Simulation summary

AlNbP2Cl2 (space group P2/m, No. 10) by PBE+D3(BJ) => mean bond length between the P site and its 3 nearest neighbours 2.471 Å